Calculated properties

crystal, space group, functional, largest shear thickness coupling k2 [%], largest clamped film e31f [C/m²], largest harvesting figure [GPa]
orthorhombic selenium monosulfide (SeS), P212121, r2SCAN+rVV10 and r2SCAN, 0.1, 0.03, 0.02
cristobalite-like GeSe2, I-42d, r2SCAN+rVV10 and r2SCAN, 0.4, 0.13, 0.2